transition-state theory on HSE06-D3(BJ)//r²SCAN+rVV10 run on (101) face of α-cristobalite (SiO2) bearing 4.9 single silanols (≡Si–OH) per square nanometre, reaction O-SiH(NMe2)(OH)* + H2O → O-SiH(OH)2* + HNMe2 (co-reactant's ligand exchange; following O-H* + SiH(NMe2)3 → O-SiH(NMe2)2* + HNMe2 and then O-SiH(NMe2)2* + H2O → O-SiH(NMe2)(OH)* + HNMe2; the grafted Si is bonded to one O of the surface), simulation cell of area 1.63 nm² (remark: r2SCAN+rVV10 missed its lab check on barriers; a higher saddle may lie on the way; the products lie above the transition state) finished: log10 of the rate constant (s⁻¹) for reaction from the adsorbed state at 300 °C = 4.0, log10 of the rate constant (s⁻¹) for reaction from the adsorbed state at 400 °C = 5.2